Computed values

Task: estimate the r²SCAN result for the N-O interstitial pair in Cu [Fm3̄m, no. 225] (108-atom host supercell, solutes separated by 2.67 Å, 2 host atoms adjacent to both, 6 copper atoms around N and 6 around O) (remark: not checked against measurements).
Answer: E_bind (> 0 attractive, < 0 repulsive) 0.049 eV

Task: estimate the r²SCAN result for the complex of substitutional Ti_Al with off-centre S_Al in Al [Fm3̄m, no. 225] (supercell of 108 sites, pair distance 4.44 Å, ideal sites 4.88 Å apart, 2 shared host neighbours, S with 5 neighbouring Al) (remark: this method missed its lab check on indium's pairs in Cu and Ag; may include binding to the vacancy beside S; the interaction reaches far, so further shells and periodic images may matter).
Answer: E_bind (> 0 attractive, < 0 repulsive) 0.152 eV

Q: What does r2SCAN+rVV10 give for one Ir atom on free-standing monolayer 1H-MoS2 with two neighbouring S vacancies in the upper face (remark: this method missed its lab check)?
A: The adsorption energy at the most stable site, relative to the isolated atom (positive = bound) is 5.65 eV, the ΔE at the most stable site vs. bulk Ir is 1.94 eV and the energy relative to an adatom on the pristine sheet at its deepest site is -2.45 eV.

Task: estimate the r2SCAN+rVV10 result for Li adatom on a free-standing 1T-ZrS₂ monolayer containing a single top-layer S vacancy (remark: this method missed its lab check).
Answer: adsorption energy at the most stable site, relative to the isolated atom (positive = bound) 2.99 eV, penetration transition-state energy vs. free atom -0.78 eV, ΔE at the most stable site vs. bulk Li -1.37 eV, saddle-point energy for Li permeation through the sheet, relative to bulk Li 0.84 eV, energy relative to an adatom on the pristine sheet at its deepest site 0.08 eV and energy relative to an adatom on the pristine sheet at the transition state for passing through 2.29 eV

Q: What does RPBE on r2SCAN+rVV10 geometries give for one Ni atom on unsupported 1H-MoS₂ monolayer with three S columns removed around a single ring (remark: the same calculation in r2SCAN+rVV10 missed its lab check)?
A: The adsorption energy at the most stable site, relative to the isolated atom (positive = bound) is 4.09 eV, the penetration transition-state energy vs. free atom is -3.12 eV, the energy relative to an adatom on the pristine sheet at its deepest site is -1.44 eV and the energy relative to an adatom on the pristine sheet at the transition state for passing through is -0.47 eV.